Computed values

Crystal	Symmetry	System	Theory	Density of electronic states g(E) within roughly 0.4 eV on either side of the Fermi level [states/eV per atom]
Ca3BiO6	R-3	neutral calcium-on-bismuth antisite (Ca_Bi) (site 1 of 2), 40-atom cell	vdW-DF3-opt2	1.084